Simulation summary

Crystal & Case & Theory & Remark & log₁₀ of the forward rate constant k_f (s⁻¹) at 200 °C & log₁₀ of the forward rate constant k_f (s⁻¹) at 300 °C & log₁₀ of the forward rate constant k_f (s⁻¹) at 400 °C \\
\hline
loss of one H atom from adsorbed (CH3)3CNH2 to the Mo(110) surface, leaving CH3C(CH2)(CH3)NH2* and H*, at a bromine precoverage of 5.3 atoms per nm² & periodic surface cell of 1.12 square nanometres & harmonic transition-state theory on r2SCAN+rVV10//rev-vdW-DF2 & the same calculation in rev-vdW-DF2 missed its lab check on clean surfaces' barriers; the layer rearranges into a higher form than its reference, and a lower one may exist; may be too fast, as any rise to the separated fragments isn't counted & 5.4 & 6.6 & 7.5 \\